- elementary step RuF₅* → RuF₄* + F* on Zn-covered Ru(0001) with 15.7 preadsorbed Zn atoms per nm², lateral cell area: 1.02 nm²: harmonic transition-state theory on RPBE//rev-vdW-DF2 (remark: may be too fast, as any rise to the separated fragments isn't counted) base-10 logarithm of the reactive sticking coefficient at 300 °C 0.0
- MgO, rhenium atom occupying a magnesium lattice site, charge +3, spin 1, about D4h symmetry, nucleus: O with 1 Re at 2.02 Å and 5 Mg at 2.16 to 2.26 Å, 2.02 Å from the atom with the most spin, mean of 2 alike: PBEsol on HSE06 geometries isotropic part of the ¹⁷O hyperfine tensor -1.30 MHz, ¹⁷O anisotropic HFCC A_aniso (A∥ = A_iso + 2A_aniso) 5.14 MHz, electric quadrupole interaction constant eQV_zz/h of O-17 -3.16 MHz, local spin population from Voronoi analysis 0.134 electrons
- cleavage of the scandium-nitrogen (Sc-N) bond of the ScN model cluster ScCl₂(H₂O)-NHSc(OH)₂(H₂O) by H₂O₂ in water, the O-O bond of H₂O₂ remaining whole, extra explicit H2O: 3, etchant: 1 mol/L, path: alternative to lowest found, mechanism: metal binds incoming group first: PBE0-D3(BJ)/SMD//B3LYP-D4 (remark: this method missed its lab check; the metal has fewer neighbors than in many solids, so may react far more easily than its film; the metal may hold too few waters; ωB97M-V's barriers on metals are below measured ones; forms with a further bridge, which can be much lower, were left out) maximum Gibbs energy rise from the reactants or any minimum to a later transition state at 25 °C 52.3 kJ/mol
- NH adsorbed on Al/Co-terminated CoAl(110) precovered with 14.3 Al per nm², 0.91 nm² cell: optB88-vdW//rev-vdW-DF2 (remark: the same calculation in rev-vdW-DF2 missed its lab check on clean surfaces) formation energy ΔEf with respect to gaseous NH₃ and H₂ -1.46 eV, ΔE_ads relative to the clean surface (positive = weaker adsorption) -0.91 eV
- Ru diffusion in bulk fcc Rh: RPBE (remark: the same calculation in r2SCAN missed its lab check; not relaxed in its magnetic state) relative stability of the Ru_Rh–V_Rh pair (energy above the most stable Ru state there) 1.68 eV
- the product complex of the gas-phase ligand exchange TiH2F2 + SiH4 → TiH3F + SiH3F, singlet: ωB97M-V//ωB97X-D3(BJ) (remark: not checked against measurements) H_rel (298 K, separated reactants as zero) 64.3 kJ/mol
- the gas-phase dissociative ionization e⁻ + Mo(NtBu)Me → MoMe + NtBu⁺ (rearranged) + 2 e⁻: CCSD(T)//ωB97X-D3(BJ) (remark: not checked against measurements; some of this molecule's thresholds have a large triples correction) thermochemical threshold Eth(0 K) 10.62 eV
- 2Al+1Ga-backed N dangling-bond trap near SiO₂ on polar-face Al₀.₂₅Ga₀.₇₅N, 0.8 Å into the Al0.25Ga0.75N from interface 2, the N face, (000-1), of Al0.25Ga0.75N against SiO2, total charge 0, reaction: N-H → bare N + H on a nearby anion: HISS + transition-state theory with a kT/h prefactor (remark: one path at one site in one model; not checked against measurements) base-10 logarithm of the zero-point-corrected forward rate in s⁻¹ at 125 °C -2.3, base-10 logarithm of the zero-point-corrected forward rate in s⁻¹ at 400 °C 4.1
- gaseous ScCl2(NEt2), name: dichloro(diethylamido)scandium: binary-encounter-Bethe (BEB) theory on G0W0 levels//ωB97X-D3(BJ) (remark: not checked against measurements) total electron-impact ionization cross section Q_ion(70 eV) 24.5 Å², total electron-impact ionization cross section Q_ion(100 eV) 23.7 Å², total electron-impact ionization cross section Q_ion(200 eV) 18.6 Å², total electron-impact ionization cross section Q_ion(500 eV) 10.8 Å², total electron-impact ionization cross section Q_ion(1000 eV) 6.52 Å²
- elementary step Si₂H₆* → SiH₃SiH₂* + H* on F-covered Ir(211) with 12.8 preadsorbed F atoms per nm², lateral cell area: 1.09 nm²: harmonic transition-state theory on rev-vdW-DF2 (remark: this method missed its lab check on clean surfaces' barriers; the layer rearranges into a higher form than its reference, and a lower one may exist; a pose with a barely broken bond is lower; an adsorbed state may be short-lived; it may split as it lands; the barrier may be too low, as DFT didn't follow the whole path; an earlier saddle may be higher) lg(k_fwd/s⁻¹) at 200 °C 11.4, lg(k_fwd/s⁻¹) at 300 °C 11.7, lg(k_fwd/s⁻¹) at 400 °C 12.0
- amorphous ternary oxide containing gallium and zinc in a mole ratio of 1 to 5, Zn atom (bonded to 4 O; 2.90 Å from the defect) at interstitial H (charge +1; as a hydroxyl; nearest metals Zn at 2.4 Å, Zn at 2.4 Å, Zn at 2.5 Å, Zn at 2.6 Å and Zn at 2.8 Å): r2SCAN (remark: not checked against measurements; a learned potential made the glass; includes a lasting rearrangement of the glass; without the cell's charged background, about 0.2 eV higher per unit of positive charge; with the core hole its sign may differ) initial-state Zn 1s core-level shift (CLS) from the mean Zn binding energy in the defect-free film -0.12 eV, Zn 1s binding energy shift in the initial-state approximation, relative to the same atom without the defect -0.02 eV
- hydroxylated bixbyite Y2O3(111), with 3.1 bridging OH per nm², surface O atom (bonded to H and 3 Y; donating an H bond to O; 0.6 Å below the adsorbate-free surface's top heavy atom) beside reacted EtOH (split into C2H5O (on Y) and H (on O)), coverage 0.52 per nm²: r2SCAN on r2SCAN+rVV10 geometries (remark: other products may be lower) ground-state Bader charge of O -1.43 e, O Bader charge (core-hole state, incl. hole charge) -0.87 e
- 3C-SiC [F-43m], C on Si's site next to C on Si's site, 3C polytype, charge +1, Cs symmetry, local vibrational mode: the highest of 5: r2SCAN (remark: may lie within the host's longitudinal optical band) fraction of the mode's kinetic energy on the defect C whose nearest-C distance is the shorter 0.52, max. E_kin(atom)/E_kin(mode) among the 3 C atoms at 1.54 Å from the defect C 0.15, 2nd largest fractional contribution to the kinetic energy of the mode among the 3 carbon atoms 1.54 Å from the defect's carbon atom 0.09, KE_atom/KE_mode for C at 1.54 Å from the defect C (rank 3 of 3 such atoms, largest share first) 0.08, θ from ⟨111⟩ of the vibrational motion, defect C with the shorter distance to its nearest C 21 deg
- In on Al's site near the interface of amorphous Al2O3 on bixbyite In2O3(001), 0.9 Å into the amorphous Al2O3 from interface 1, at a site bonded to 4 O, Fermi level at the VBM of bixbyite In2O3, against tetragonal In and fcc Al: HISS (remark: one site in one model; a hybrid's energy for a metal is a doubtful reference; not checked against measurements) ΔEf, charge state 0 4.68 eV
- V_O filled by one H in amorphous In-Sn-O, In:Sn = 5:1, site mean: HISS + transition-state theory with r2SCAN prefactors (remark: a learned potential made the glass; not checked against measurements; in r2SCAN it would probably ionise first at most sites) base-10 logarithm of the transition-state-theory rate (per second) of the lowest-barrier H hop between metal neighbors, q = +1, 100 °C -9.4, base-10 logarithm of the transition-state-theory rate (per second) of the lowest-barrier H hop between metal neighbors, q = +1, 250 °C -2.9, base-10 logarithm of the transition-state-theory rate (per second) of the lowest-barrier H hop between metal neighbors, q = +1, 400 °C 0.7
- a 3-atom Bi cluster on bare Ge(100), with buckled dimers (p(2×2)), lowest flat-lying form: r2SCAN+rVV10 (remark: may include a change of the surface itself) shortest intracluster Bi–Bi distance 2.99 Å, closest contact with a surface Ge atom 2.74 Å, Q_Bader of the cluster 0.23 e, Hirshfeld-partitioned net spin moment on the supported cluster 0.0 Bohr magnetons, cluster adhesion energy referenced to the unrelaxed gas-phase cluster in its supported shape (positive means bound) 4.08 eV
- GaN, pair made of a manganese atom occupying a gallium lattice site and a silicon atom occupying a gallium lattice site, charge 0, spin 5/2, about Cs symmetry, nucleus: Ga with 4 N at 1.91 to 1.97 Å, 3.19 Å from the atom with the most spin, mean of 2 alike: DD-PBE0 on HSE06 geometries (remark: the isotropic part lacks core polarization) isotropic hf interaction constant a of ⁶⁹Ga 8.44 MHz, ⁶⁹Ga anisotropic hyperfine parameter b (A∥ = a + 2b) 0.64 MHz
- the reactant complex of the gas-phase silylation ScBr3 + SiHCl3 → Sc(SiCl3)Br2 + HBr, singlet: PW6B95-D3(BJ)//ωB97X-D3(BJ) (remark: not checked against measurements) H_rel (298 K, separated reactants as zero) -62.0 kJ/mol
- In-Ga-Zn oxide (amorphous, 3:1:1 metal atomic ratio), O atom (of a hydroxyl; neighbours In at 2.18 Å (which has 6 O), In at 2.21 Å (6 O), In at 2.44 Å (6 O); H at 0.994 Å; 0.99 Å from the defect) at interstitial H (charge +1; as a hydroxyl; nearest metals Zn at 2.2 Å, In at 2.4 Å, In at 2.6 Å, Ga at 2.6 Å and In at 2.9 Å), convolved with a 1 eV broadening function, energies calibrated on the observed peak of ZnO: LAK with a full core hole on r2SCAN geometries (remark: such values missed their lab check; a learned potential made the glass) O K-edge XANES onset energy at σ = 0.25 Mb 533.28 eV, absorption-weighted mean photon energy ⟨E⟩ at the O K edge from 528 to 548 eV 539.48 eV, X-ray absorption peak energy Ep (O K edge, 1st of 3 peaks) 534.8 eV, photon energy of O K-edge absorption peak 2 of 3 539.0 eV, O K-edge XANES peak position (peak 3 of 3) 546.2 eV
- amorphous Si₅₂N₅₆H₁₆ (a model of Si-rich SiN:H at 13 at.% H concentration), reaction Si-N + HCl → Si-Cl + H-N of one molecule with one Si-N bond, in the product, attacked Si[1H, 3N] on a representative 1.75 Å bond, leaving N[3Si] at 108° and 133° to the bond: r2SCAN+rVV10 (remark: the glass is a bond-switching model) interatomic distance from the attacked Si center to the leaving-group N 3.31 Å, separation between the Si under attack and the incoming molecule's Cl 2.03 Å, distance of the transferred hydrogen atom from the molecule's chlorine atom 2.66 Å, distance between the leaving N and the transferred H 1.01 Å
- protolytic elimination of HCl from GeCl₄ + CH₃C(O)OH to form GeCl₃OC(CH₃)(O) in the gas phase: PBE0-D3(BJ)//ωB97X-D3(BJ) ΔH of reaction at 298 K 34.7 kJ/mol
- gaseous TeH(NEt2)⁺, doublet, cation of: (diethylamido)hydridotellurium: ωB97X-D3(BJ) (remark: the ion is at best metastable) r(Te-H) (center to ligand) 1.655 Å, Te–N separation 1.959 Å, H-Te-N bond angle 91 deg
- AlN, pair made of a hafnium atom occupying an aluminum lattice site and a nitrogen self-interstitial, lowest-energy structure taken separately for each charge: DD-r2SCAN (remark: not checked against measurements) lowest principal value of the defect elastic dipole, q = +1, Fermi energy at the valence-band maximum (expansion positive) 20.2 eV, second-largest principal value of the elastic dipole tensor Pij at q = +1 with the Fermi level at the valence band edge (positive sign for expansion) 21.6 eV, largest eigenvalue of the defect force-dipole tensor at charge +1, with the Fermi level at the valence band edge (positive when the defect expands the lattice) 31.0 eV
- α-cristobalite SiO2(101) with 4.9 single silanols per nm², reaction O-SiMe(NMe2)2* + NH3 → O-SiMe(NH2)(NMe2)* + HNMe2 (co-reactant's ligand exchange; following O-H* + SiMe(NMe2)3 → O-SiMe(NMe2)2* + HNMe2; the grafted Si is bonded to one O of the surface), 1.63 nm² cell: HSE06-D3(BJ)//r2SCAN+rVV10 with a ωB97M-V cluster correction (remark: r2SCAN+rVV10 missed its lab check on barriers; a higher saddle may lie on the way; a lower path may exist) ΔE‡ relative to the adsorbed reactants 1.85 eV, E(TS) − E(separated reactants) 1.19 eV, back-reaction barrier from the surface-bound products 1.52 eV
- amorphous InGaZnO₄ surface carrying 6.9 × 10¹⁴ OH/cm², band of the Ga-O stretch of OH bonded to Ga (mixed with the bend of OH bonded to two Zn; the lower in wavenumber of 2 such; 2 modes per cell) at the reacting site before the step O-H* + AlMe3 → O-AlMe2* + CH4, A_cell = 1.2 nm²: rev-vdW-DF2 (remark: such values missed their lab check in r2SCAN+rVV10; one small patch, and a learned potential made the glass) intensity-weighted average harmonic wavenumber 632 cm^-1
- aqueous conversion of [Ru(C2H7NO)2(H2O)2]²⁺ (octahedral, singlet, ligand bound by 2 alcohol OH and 2 amine N, protonated at coordinated alcohol O ×2) to [Ru(C2H7NO)2(H2O)3]²⁺ (octahedral, singlet, ligand bound by 1 alcohol OH and 2 amine N, protonated at alcohol O and coordinated alcohol O), balanced by liquid water; ligand, in any protonation state: ethanolamine: r2SCAN-D4/SMD//B3LYP-D4 with no outer waters (remark: not checked against measurements) standard ΔG at 25 °C 17.3 kJ/mol
- rupture of the silicon–oxygen bond of the low-k organosilicate model compound Si(CH₃)(OH)₂-OSiH₃ by HF in an aqueous medium, extra explicit waters: 2, etchant: 1 M, mechanism: associative: ωB97M-V/C-PCM//B3LYP-D4 (remark: this method missed its lab check; in ωB97M-V/SMD it lies below a neighboring minimum, so is no barrier from that side) ΔG‡ for Si-O bond cleavage via TS3 measured from the separated reactants at 25 °C 45.0 kJ/mol
- TaB₂ [P6/mmm], vacancy-assisted gallium migration, on the Ta sublattice, in a pair with one Ta vacancy: optB86b-vdW on r2SCAN geometries (remark: not checked against measurements) solute–vacancy binding energy (positive = attractive) 0.26 eV
- *HCOOH → *COOH + *H on CO*-precovered Mo(110), 7.1 CO* nm⁻², lateral cell area: 1.12 nm²: harmonic transition-state theory on optB88-vdW//rev-vdW-DF2 (remark: the same calculation in rev-vdW-DF2 missed its lab check on clean surfaces' barriers; the barrier may be too high, as the path starts above the reactants' lowest state; any barrier to entering the layer is left out) log10(reaction probability per collision from the gas) at 300 °C, site blocking by the layer ignored 0.0
- Hf₀.₅Zr₀.₅O₂ + 3.12 at.% Ba + 3.12 at.% W (cation basis), orthorhombic Pbca, antipolar, zero stress, one Hf₁₅Zr₁₅BaWO₆₄ special quasirandom structure (SQS): r2SCAN+rVV10 mean qB(Ba) 1.54 e, mean qB(Hf) 2.73 e, mean qB(Zr) 2.69 e, mean qB(W) 3.13 e, mean qB(O) -1.34 e
- amorphous ternary oxide containing indium and zinc in a mole ratio of 2 to 1, O atom (bonded to 2 In and 1 Zn; to 2 In and 2 Zn without the defect; 3.01 Å from the defect) at an O vacancy (charge 0; the missing O was bonded to 3 In; nearest metals In at 1.3 Å, In at 1.7 Å, In at 3.4 Å, Zn at 3.5 Å and In at 3.5 Å): LAK on r2SCAN geometries (remark: such values missed their lab check; a learned potential made the glass; the structure isn't a minimum in HSE06; it may ionize in a larger cell; includes a lasting rearrangement of the glass) ¹⁷O C_Q 3.32 MHz
- amorphous ternary oxide containing indium and gallium in a mole ratio of 1 to 1, O atom (bonded to 3 Ga at 1.86 to 2.02 Å), defect-free, melt-quenched sample 5: HSE06 on r2SCAN geometries (remark: such values missed their lab check; a learned potential made the glass) ¹⁷O C_Q 4.77 MHz